DFT results

| Formula | Space group | Case | Theory | Remark | Result |
|---|---|---|---|---|---|
| Ca9Bi2Te6 | P21/c | - | r2SCAN+rVV10 | - | net magnetic moment 0.0 μB/atom |
| Th7CeO16 | No. 166 | - | r2SCAN | - | volume 14 Å³/atom |
| CaPbTe2 | R-3m | (10-17) surface | r2SCAN+rVV10 | - | surface energy 0.5 J/m2 |
| Ir4NdCsSi4 | No. 99 | - | r2SCAN | 4f levels left out | calculated band gap 0.0 eV |
| AlGa3SbAs3 (100) | No. 25 | - | r2SCAN | - | surface energy 0.7 J/m2 |
| Y4Bi3Sb | Pm-3m | (310) surface | r2SCAN+rVV10 | - | surface energy 0.9 J/m2 |
| cesium hexafluorovanadate(V) | No. 148 | - | r2SCAN | - | volume 17 Å³/atom |
| ZrHf2O6 | No. 29 | - | r2SCAN | - | bulk modulus 216 GPa |
| ZnCdMg2Te4 | No. 82 | - | HSE06 | - | calculated least direct gap 2.53 eV |
| Zn16AuGe8Si8As31 | No. 1 | - | r2SCANh | - | density 5.18 g/cm³; energy above competing phases 45 meV/atom |
| Li2BiTaO6 | Pc | - | r2SCAN+rVV10 | - | density 7.61 g/cm³; energy above competing phases 23 meV/atom; cohesive energy 5.27 eV/atom |
| Zr4HgN3 (10-11) | No. 194 | - | r2SCAN | - | surface energy 1.8 J/m2 |
| Hf2(BO4)(PO4) | I-4 | - | r2SCAN | - | density 8.04 g/cm³; energy above competing phases 176 meV/atom; cohesive energy 6.76 eV/atom |
| V2B5 | No. 191 | - | r2SCAN | - | density 4.83 g/cm³; energy above competing phases 52 meV/atom; cohesive energy 6.34 eV/atom; states at Fermi level 0.37 per eV per atom |
| AgPt2P | No. 63 | - | r2SCAN | - | net magnetic moment 0.0 μB/atom |
| Pd4KSe2Br4 | No. 111 | - | r2SCAN | - | formation energy -0.7 eV/atom |
| Pt6Ba4O19 | No. 197 | - | r2SCAN | - | shear modulus 53 GPa; Young's modulus 137 GPa |
| RhPd2SbTe2 (001) | No. 62 | - | PBEsol | - | surface energy 0.6 J/m2 |
| In3Sr5 | No. 140 | - | r2SCAN | the magnetic order is undecided | net magnetic moment 0.0 μB/atom |
| IrCoBi2Se2 | No. 4 | - | r2SCAN+rVV10 | - | volume 21 Å³/atom |
| langasite-type TaAl3Sr3Si2O14 | - | - | HSE06 | - | calculated least direct gap 6.47 eV; density 4.54 g/cm³; energy above competing phases -9 meV/atom |
| GaRbSi2S6 | No. 1 | zinc replacing gallium (ZnGa) | the study of a defect (r2SCAN, against HSE06's band edges) | - | defect's formation energy in mid-gap, under the growth that favours it -0.17 eV |
| Li12Mg3Hf2Zr7N18 | C2/m | - | HSE06 | - | calculated band gap with spin-orbit coupling 2.41 eV |
| Co5SiB2 | I4/mcm | (112) surface | r2SCAN | - | surface energy 2.4 J/m2 |